Computed values

We ran DFT-r2SCAN on a Ga atom (bonded to 4 O; 3.20 Å from the defect) at interstitial H (charge -1; as H on metal; nearest metals In at 1.9 Å, In at 2.1 Å, In at 2.8 Å, In at 2.8 Å and Zn at 2.9 Å) in amorphous InGaZnO4 with a low mass density of 4.75 g cm⁻³ (remark: such values missed their lab check; a learned potential made the glass; the structure isn't a minimum in HSE06; usually not the lowest form at this charge) and found that its ⁷¹Ga quadrupole coupling constant (C_Q) is 20.0 MHz and its asymmetry parameter η of the electric field gradient tensor is 0.26.
We ran rev-vdW-DF2//r²SCAN+rVV10 on the reaction OH* + CF3COOH → O2CCF3* + H2O on methylated amorphous SiO2 (a model of SiOCH), with 2.8 Si-CH3 and 1.4 OH per nm² (1.45 nm² cell) (remark: not checked against measurements; one patch of a glass that a learned potential made; the slab may have a lower form) and found that its reaction energy with the products still adsorbed, referenced to the separated reactants is -0.30 eV, its E(separated products) − E(separated reactants) is 0.03 eV and its reaction energy for desorption of the gaseous product is 0.33 eV.